InGaN2 (R3m), +0.5% [0001] uniaxial strain by PBEsol on HSE06 bands+SOC -> one-third of the trace of the electron mobility tensor at 300 K 2646 cm²/Vs, electron mobility along the stress direction at 300 K 2842 cm²/Vs, μn (⊥ stress, avg., 300 K) 2547 cm²/Vs, 300 K hole mobility μp, avg. over crystal directions 84.81 cm²/Vs, hole mobility along the stress direction at 300 K 33.82 cm²/Vs, mean hole mobility transverse to the applied stress at 300 K 110.3 cm²/Vs